First-principles data

crystal	space group	system	method	remark	result
cuprite (cuprous oxide)	-	ε_biax = +1.6% in the (001) plane	RPBE	-	strain-induced change in total energy 0.529 meV/atom; average of the two in-plane principal stresses (tension taken as positive) 0.328 GPa
CsLiTaNbO6	R3m	-	PBE	doubtful: it includes the strain energy of another functional's geometry	ΔHf -2.42 eV/atom
Al4B4Sb5As3	P3m1	-	PBE	-	ΔHf 0.17 eV/atom
W2MoS5Se	-	2D form, uniaxially strained by -0.5% along a shortest lattice vector	PBEsol	-	in-plane transverse strain 0.105 %
Ta2MoZn	Fm-3m	-	PBEsol	-	VRH shear modulus G 47.08 GPa; VRH-averaged elastic modulus E 131.3 GPa; C11 230.4 GPa; C12 195.7 GPa; C44 89.27 GPa; Poisson's ratio from the Hill-averaged bulk and shear moduli 0.394
InGa3Al2N6	P-4m2	-	PBE	-	frequency of the lowest Γ-point optical mode (negative values denote imaginary frequencies) 91.96 cm-1; one-third of the trace of the high-frequency dielectric tensor 6.022
NbZr2TiO8	C2/m	-	PBEsol	-	net magnetization 0.06 μB/atom
PdZrP2	P4/nmm	-	r²SCAN	-	V/N 16.0 Å³/atom